| Compound | Space group | System | Method | Remark | Result |
|---|---|---|---|---|---|
| Mg<sub>2</sub>PdO<sub>4</sub> | Imma | neutral vacant Mg site (4-fold site), 56-atom cell | HSE06 | - | calculated gap between filled and empty levels 1.266 eV; net spin moment of the cell 2 μB; largest spin moment on one atom 0.670 μB |
| La<sub>3</sub>Al<sub>4</sub>Ge<sub>2</sub>(010) | C2/m | 8.6 Å film | rev-vdW-DF2 | - | work function 3.93 eV |
| LaPtAs | P6<sub>3</sub>/mmc | neutral vacant La site (site 1 of 2), 36-atom cell | r2SCAN | - | density of states within about 0.4 eV of the Fermi level 0.325 states/eV per atom |
| Ta<sub>2</sub>Co<sub>3</sub>Sn | P6<sub>3</sub>/mmc | - | PBEsol | - | bulk modulus 234 GPa |
| Ta<sub>2</sub>MoCo<sub>9</sub> | P4/mmm | substitutional Cu on the Co site (site 3 of 4), 1 in 36 | SevenNet-0 (machine-learned potential) | - | substitution energy 0.67 eV |
| Ge<sub>7</sub>Si<sub>5</sub>C<sub>2</sub> | R3m | substitutional P on the Ge site (site 7 of 7), 14.3% P | v2-sregTM | - | density of states within about 0.4 eV of the Fermi level 0.137 states/eV per atom |
| Na<sub>2</sub>ReI<sub>6</sub> | P-31m | - | r2SCAN | not the ground state | largest spin moment on one atom 2.520 μB |
| Fe<sub>2</sub>Ge<sub>8</sub>As<sub>3</sub>P<sub>5</sub> | P1 | - | r2SCAN | - | mean electron effective mass 0.36 electron masses |